First-principles data

compound  symmetry  case  theory  density of states within about 0.4 eV of the Fermi energy [states/eV per atom]
TiMoGa  I4mm  aluminum substituting for gallium (Al_Ga), sublattice concentration 1/9  r2SCAN  0.871